DD-RSH-CAM with spin-orbit coupling run on Mg3ZnS4 (Pmn21) finished: calculated band gap = 5.23 eV
r²SCAN+rVV10 run on cubic CuRh₂Sb (Fm3̄m, #225) finished: formation energy = -0.31 eV/atom
derived from HSE06, and from the study of self-trapping (r²SCAN+rVV10, with the carrier's self-interaction removed), with any spin-orbit correction run on Ba2ZnS3 (Pnma) finished: calculated energy gap, corrected for any spin-orbit coupling, minus the depth of the self-trapped hole (STH) state measured from the VBM = 2.44 eV
r2SCAN run on rhombohedral Sn₁₈Zr₃₀MgSi₅ (R3̄m, #166) finished: magnetic moment per atom = 0.00 μ_B/atom
r2SCAN run on Fe3Ir (P63/mmc) finished: calculated band gap = 0.00 eV
r²SCAN+rVV10 run on monoclinic YLa₂O₃ (C2/m, #12) finished: formation energy = -3.16 eV/atom
r²SCAN+rVV10, harmonic run on wurtz-stannite CdAg₂GeS₄ finished: lowest Γ-point optical phonon frequency (r2SCAN, negative if imaginary) = 27 cm^-1, highest Γ-point phonon frequency without LO-TO splitting (r2SCAN) = 391 cm^-1, lowest phonon frequency at cell-doubling wave vectors from r2SCAN (negative values denote imaginary modes) = 24 cm^-1, phonon ω_min (r2SCAN, negative if imaginary, else 0) = 0 cm^-1, maximum phonon frequency (r2SCAN) = 409 cm^-1, average phonon frequency (r2SCAN) = 184 cm^-1
r²SCAN+rVV10 run on orthorhombic Au₃SrSi₂ (Cmcm, #63) finished: formation energy = -0.47 eV/atom
r²SCAN+rVV10 run on monoclinic TaFeSe₃ (P2₁/m, #11) finished: average volume per atom = 21.9 Å3/atom
PET-MAD, on structures that it relaxed and DFT didn't run on orthorhombic Rh₅La₂B₄ (010) surface (Fmmm, #69) (remark: on (010), with the saddle 2.13 eV below the gas) finished: dissociative adsorption barrier of gas-phase N₂ (MLIP, on MLIP-relaxed structures) = 0.00 eV
r2SCAN run on Gd2Hg (I4/mmm) finished: ρ = 9.98 g/cm^3, energy above the convex hull of competing phases = -51 meV/atom, atomization energy per atom = 3.25 eV/atom, electronic density of states at the Fermi level N(EF) = 0.59 per eV per atom
HSE06 run on C6H4O4N2 (P21/c) finished: calculated direct band gap = 3.51 eV
r2SCAN run on NaBaNdWO6 (F-43m) finished: average volume per atom = 15.3 Å3/atom
HSE06 run on monoclinic Ti₂Ga₂La₈O₁₉ (Pm, #6) finished: calculated band gap = 3.96 eV
r2SCAN run on tetragonal Rh₄Ni₅ (101) surface (I4/mmm, #139) finished: specific surface energy = 2.39 J/m²
r²SCAN+rVV10 (on a learned potential's structures, which DFT didn't relax again where its forces were small, with any size correction from that potential's own relaxations) run on Mg2Cd2TeSe3 (C2), ion: Cu, by: interstitial, directions: 1 finished: interstitial Cu migration barrier along the lowest-energy path = 0.48 eV